crystal; system; method; remark; ΔE_elec of reaction [eV]; Gibbs reaction energy at 200 °C, all gases at 1 bar each [eV]; Gibbs reaction energy at 300 °C, all gases at 1 bar each [eV]; Gibbs reaction energy at 400 °C, all gases at 1 bar each [eV]
reaction Cu(hfac)2(g) + 4 AlH3(N(CH3)3)(g) → CuAl2(s) + 2 AlH2(hfac)(g) + 4 N(CH3)3(g) + 4 H2(g); hfac: hexafluoroacetylacetonate; rev-vdW-DF2; this method missed its lab check, putting depositions too far uphill; -3.40; -6.72; -7.36; -8.00